## rhombohedral ZnSnF₆ (zinc hexafluorostannate) (space group #148), (01-12) surface plane
DFT (r2SCAN) results
adsorption energy of CO calculated with this run's functional: -0.46 eV
bond length of adsorbed CO: 1.120 Å